Simulation summary

| Crystal | Space group | Method | Remark | Bare c-axis plasma frequency ωp,c [eV] |
|---|---|---|---|---|
| PtCu₂Al₂ | #160 | PBE | doubtful | 5.142 |